Compound; Symmetry; Case; Theory; Remark; Result
wurtzite GaN; P63mc; Li on Ga's site next to Mg on Ga's site, charge -1, C1 but nearly Cs symmetry, local vibrational mode: the highest of 5, mostly of atoms other than the defect's Li, in a phonon gap; r2SCAN; "its lab check passed, but had no case like this; a nearby empty level may soften the modes too much"; isotope shift of the harmonic wavenumber (⁶Li in place of ⁷Li at the defect's Li) 2.6 cm-1
monoclinic HfO2; -; tantalum–hydrogen defect pair (Ta(Hf)–H(i)), charge -1, C1 symmetry, local vibrational mode: the 2nd highest of 3; r2SCAN; -; "isotope shift of the harmonic wavenumber (D in place of the defect's H) -355.0 cm-1; harmonic H/D wavenumber ratio (D in place of the defect's H) 1.376"